{"formula": "Y2Co2Ga", "sg": "Cmmm", "case": "(100) surface, 7.4 Å film", "xc": "PBEsol", "vacuum work function [eV]": 3.59}
{"formula": "HfTiS₂Se₂", "sg": "C2/m, monoclinic", "case": "atomically thin sheet, 4-layer", "xc": "rVV10", "vacuum work function [eV]": 5.68}
{"formula": "RuCo4Si5", "sg": "P4/mmm", "case": "(110) surface, 8.0 Å film", "xc": "HSE06", "vacuum work function [eV]": 4.78}
{"formula": "Co₅InAl₄ (110)", "sg": "P4/mmm, tetragonal", "case": "8.0 Å thick layer", "xc": "r2SCAN", "vacuum work function [eV]": 4.80}
{"formula": "YAu2In", "sg": "P63/mmc", "case": "(11-20) surface, 9.4 Å film", "xc": "LDA", "vacuum work function [eV]": 4.10}
{"formula": "Hf₂Nb₂CN₂ (010)", "sg": "Imm2, orthorhombic", "case": "8.9 Å thick layer", "xc": "PBEsol", "vacuum work function [eV]": 3.31}
{"formula": "LaCoGeN (100)", "sg": "P4/nmm, tetragonal", "case": "3.8 Å thick layer", "xc": "HISS", "remark": "doubtful: this k-mesh is coarse for a metal", "vacuum work function [eV]": 2.99}
{"formula": "NbPt4Pd2", "case": "(110) film, about 11 Å thick (on the ordered crystal's own axes)", "xc": "rVV10", "vacuum work function [eV]": 5.33}
{"formula": "Mo₃IrPt₂ (100)", "sg": "P2/m, monoclinic", "case": "4.9 Å thick layer", "xc": "HSE06", "vacuum work function [eV]": 5.24}
{"formula": "perovskite NaOsO₃ (100)", "case": "10.7 Å thick layer", "xc": "TM", "vacuum work function [eV]": 5.04}
{"formula": "Cs₃K₂AuAs₂", "case": "(11-20)-oriented slab, around 9 Å in thickness, indices relative to the ordered structure's axes, outermost Au exchanged for In", "xc": "TM", "vacuum work function [eV]": 2.46}
{"formula": "diiron carbide (010)", "sg": "Pbcm, orthorhombic", "case": "4.9 Å thick layer", "xc": "GAM", "vacuum work function [eV]": 4.60}
{"formula": "CrMoCN (11-20)", "sg": "P3m1, trigonal", "case": "5.6 Å thick layer", "xc": "PBEsol", "vacuum work function [eV]": 4.26}
{"formula": "ZrNiB4", "sg": "Cmmm", "case": "(110) surface, 11.2 Å film", "xc": "r2SCAN", "vacuum work function [eV]": 5.30}
{"formula": "VTeSe₄", "sg": "P-1, triclinic", "case": "atomically thin sheet, 2-layer", "xc": "TM", "vacuum work function [eV]": 4.99}
{"formula": "La5Ag3", "sg": "P4/mmm", "case": "(110) surface, 8.0 Å film", "xc": "HSE06", "vacuum work function [eV]": 2.80}